First-principles data

crystal	space group	method	remark	result
BaSrInSbO6	No. 216	r²SCAN	-	formation energy from the elements -2.39 eV per atom
1T-VSeS	P3m1	r2SCAN+rVV10	-	R(450 nm) 33 %; R(550 nm) 45 %; R(633 nm) 47 %; R(650 nm) 46 %
AuTi4N3	No. 194	r²SCAN	-	Au 5d PDOS at EF (states/eV/Au atom) 0.11; Ti 3d PDOS at EF (states/eV/Ti atom) 0.55; N 2p PDOS at EF (states/eV/N atom) 0.051
La3Mg5	No. 229	r²SCAN	-	first-neighbor distance r(La–Mg) 3.39 Å; nearest-neighbour spacing d(Mg–Mg) 3.39 Å
CaIrSn	No. 129	r2SCAN+rVV10	-	Ca 3d PDOS at EF (states/eV/Ca atom) 0.44; Ir 5d PDOS at EF (states/eV/Ir atom) 0.34; Sn 5s PDOS at EF (states/eV/Sn atom) 0.017; Sn 5p PDOS at EF (states/eV/Sn atom) 0.38
CaMgSnF6	No. 149	r²SCAN	-	Ca-site Vzz 2.96 ×10²¹ V/m²; Ca quadrupolar asymmetry parameter ηQ 0.00; magnitude of CQ(Ca) 2.92 MHz; highest-frequency Ca NQR line 0.626 MHz; Mg-site Vzz 0.29 ×10²¹ V/m²; Mg quadrupolar asymmetry parameter ηQ 0.00
CaNbF6	No. 12	r2SCAN shifted to the HSE06 gap	-	refractive index n (λ → ∞) 1.42; high-frequency dielectric constant ε∞ 2.02; 589 nm refractive index 1.47; long-wavelength Δn 0.008; birefringence (λ = 589 nm) 0.012; absorption threshold for vertical transitions at α = 1 μm⁻¹ 2.36 eV
Cs2Sc2HfS6	No. 12	r2SCAN+rVV10	-	energy separation ΔE to the next valence band 0.00 eV
Rb8I4Br3Cl	No. 166	r2SCAN+rVV10	-	first-neighbor distance r(Rb–Cl) 3.38 Å; first-neighbor distance r(Rb–Br) 3.43 Å; first-neighbor distance r(Rb–I) 3.60 Å
NiRuP	No. 216	r²SCAN	-	Im ε_inter at ħω = 0.5 eV 18; Im ε_inter at ħω = 0.75 eV 19; Im ε_inter at ħω = 1 eV 36; Im ε_inter at ħω = 1.25 eV 31; Im ε_inter at ħω = 1.5 eV 24; Im ε_inter at ħω = 2 eV 16
Mg2ZnTeO6	R3	r²SCAN	-	calculated minimum direct band gap 3.13 eV; calculated SOC-corrected band gap 2.99 eV
ScRu2Al10	No. 63	r²SCAN	-	Sc 3d PDOS at EF (states/eV/Sc atom) 0.68; Ru 4d PDOS at EF (states/eV/Ru atom) 0.28; Al 3p PDOS at EF (states/eV/Al atom) 0.19
BaCoO3	Cmcm	r2SCAN+U	-	formation energy from the elements -1.83 eV per atom
ZrNiPt2	No. 139	r²SCAN	-	Re εr at 633 nm wavelength 11; ε″(633 nm) 19
Ni2GaO2(BO3)	Pbam	r2SCAN+U	-	mean Bader basin volume V_Bader of Ni 8.6 Å^3; mean Bader basin volume V_Bader of Ga 7.0 Å^3; mean Bader basin volume V_Bader of B 1.5 Å^3; mean Bader basin volume V_Bader of O 11.5 Å^3
BaPd2Pt	No. 166	r²SCAN	metallic, and in good metals electrons carry most of the heat	bulk/shear modulus ratio 3.76; speed of sound (longitudinal) 3.54 km s⁻¹; transverse elastic wave velocity vt 1.57 km s⁻¹; average sound speed v_avg 1.77 km s⁻¹; Debye characteristic temperature 193 K; minimum lattice thermal conductivity 0.50 W/mK